compound	case	theory	remark	mean initial-state O 1s binding-energy shift (relative to the same atoms without the defect) [eV]
non-crystalline InGaZnO4	18 non-hydroxyl O atoms (those within 4 Å of the defect) at an O vacancy holding two H (charge +2; as one H on metal and a hydroxyl; the missing O was bonded to 2 Ga and 1 Zn; nearest metals Ga at 2.0 Å, Zn at 2.1 Å, Ga at 2.5 Å, Ga at 3.1 Å and In at 3.4 Å)	r²SCAN	not checked against measurements; a learned potential made the glass; without the cell's charged background, about 0.2 eV higher per unit of positive charge	0.28